Simulation summary

formula  symmetry  system  observed  theory  remark  result
Mo3WS8  Pmm2  +0.8% biaxial strain in the (010) plane  -  GFN1-xTB (tight binding)  doubtful: it relaxed to a cell whose proportions differ from the given one's by over 8%  mean atomic volume 17.8 Å³/atom
In$_6$NP$_3$Sb$_2$  P3m1  -  -  r2SCAN  -  mean atomic volume 26.8 Å³/atom
intermetallic LaCu$_2$  P6/mmm  -  -  PBEsol  doubtful  minimum optical phonon frequency ω$_{min}$ at the Γ point (imaginary modes negative) 120.4 cm⁻¹
Mo6PbS8  R-3  +2.4% biaxial strain in the (0001) plane  -  LDA  doubtful  electronic density of states near the Fermi level (within about 0.4 eV) 0.502 states/eV per atom
scandium zinc aluminum oxide (ScZnAlO$_4$)  R3m  -  -  r2SCAN  doubtful  hole conductivity effective mass (directional harmonic mean) 1.816 m0
SnSi3Ge4  Pmm2  +2% biaxial strain in the (001) plane, other dimensions held  -  PBE0@PBE  doubtful: the step to a band edge, which was taken from another method's bands, may not hold here  calculated band gap E$_g$ 1.24 eV
cubic PbTiO3  Pm-3m  started as Pm-3m  -  PBE  -  calculated min. direct gap 1.661 eV
hafnium zirconium vanadium nitride (HfZr$_4$VN$_6$)  Pm  -  -  MACE-MPA-0 (machine-learned potential)  -  bulk modulus B 234 GPa
cadmium tin oxide (CdSnO$_2$)  P4mm  -  -  LDA  -  mean atomic volume 15.8 Å³/atom
HfO2  I41/amd  on the lattice of TiO2  unstrained HfO2 (phase not stated): band gap 5.6 eV  GW (G0W0 from PBE)  -  calculated band gap E$_g$ 6.31 eV
intermetallic CoAg  Pm$\bar{3}$m  -  -  SevenNet-l3i5 (machine-learned potential)  without LO-TO splitting  highest Γ-point phonon frequency 216 cm⁻¹
SnRuSr2O6  I4/m, no. 87  (100) in-plane biaxial strain of -1%  -  PBE  not the ground state  mean atomic volume 13.1 Å³/atom
vacancy-ordered double perovskite K$_2$SnBr$_6$  Fm$\bar{3}$m  -  a = 10.5 Å (J1_1 (K2PtCl6 type), diffraction); K2SnBr6 (phase not stated): density 3.783 g/cm³  r2SCAN  -  D$_{calc}$ 3.733 g/cm³; ⟨d$_{NN}$⟩ 2.870 Å; cell parameter a 10.64 Å; average distance from the Sn site to its 6 nearest neighbors 2.616 Å
ordered Cd$_{0.4}$Zn$_{0.6}$O  R3m  +3% biaxial strain in the (10-10) plane  -  PBE  -  unit-cell edge length c 43.87 Å; D$_{calc}$ 5.753 g/cm³; ⟨d$_{NN}$⟩ 2.050 Å; shortest bond length from O to its first coordination sphere 1.991 Å; d$_{max}$ from O to its first coordination shell 2.263 Å; strain component in the direction normal to (10$\bar{1}$0) -3.509 %
TlAlF4  I4/mcm  -  -  LDA  doubtful: it includes the strain energy of another functional's geometry  ΔE$_f$ -3.13 eV atom⁻¹
gallium aluminum antimonide (Ga$_4$Al$_3$Sb$_7$)  R3m  -  -  LDA  -  electron effective mass m* 0.04 m0
copper iron platinum fluoride (CuFePt$_2$F$_{12}$)  P$\bar{1}$  -2.25% uniaxial strain along [100]  -  AM05  -  maximum spin magnetic moment on a single atom 3.901 μ_B
indium gallium aluminum antimonide (In$_2$GaAlSb$_4$)  P3m1  +2.4% biaxial strain in the (0001) plane  -  PBE  -  calculated band gap E$_g$ 0.00 eV
ordered Cd$_{0.8}$Zn$_{0.2}$Se  Imm2  -  -  PBE+D3  -  ΔE$_f$ -0.66 eV atom⁻¹
tantalum molybdenum sulfide (TaMoS$_4$)  P$\bar{6}$m2  +2% biaxial strain in the (0001) plane  -  LDA (VWN)  -  calculated band gap E$_g$ 0.00 eV
potassium bismuth nickel oxide (K$_2$Bi$_2$Ni$_2$O$_7$)  P$\bar{3}$m1  -  -  PBE+U  -  net spin moment 0.00 μ_B/atom
intermetallic WMo$_2$  Fmmm  -  -  SevenNet-0 (machine-learned potential)  -  ΔE$_f$ -0.02 eV atom⁻¹
Li2SbNbO6  R-3  -  -  PBE0  -  calculated min. direct gap 5.695 eV
RuBC  P-6m2  -  -  PBEsol  doubtful: it includes the strain energy of another functional's geometry  ΔE$_f$ 0.56 eV atom⁻¹